ZnGaInO4 (P2/m), Ga–N defect pair (Ga_Zn–N_O), Ga and Zn ordered in rows, charge +1, spin 1/2, on the O site with 2 Ga and 2 Zn at a mean 2.03 Å, about Cs symmetry, nucleus: Zn with 4 O at 1.93 to 2.02 Å, 2.55 Å from the atom with the most spin
functional: r2SCAN on HSE06 geometries
⁶⁷Zn quadrupolar coupling constant CQ: 8.44 MHz
site spin magnetisation (Voronoi-cell integration): 0.018 electrons

wurtzite ZnO (P63mc), vacancy–H defect pair (V_Zn–H_i), charge 0, spin 1/2, about C1 symmetry, nucleus: Zn with 4 O at 1.93 to 2.01 Å, 2.01 Å from the atom with the most spin
functional: hybrid DFT (HSE06)
⁶⁷Zn quadrupolar coupling constant CQ: 17.7 MHz
quadrupolar asymmetry parameter ηQ: 0.07
site spin magnetisation (Voronoi-cell integration): 0.008 electrons
s-projected spin magnetization within the atom's PAW sphere: -0.005 electrons
net p-electron spin within the atom's projector augmented-wave sphere: -0.006 electrons
Nd↑ − Nd↓ in the atom's PAW sphere: 0.019 electrons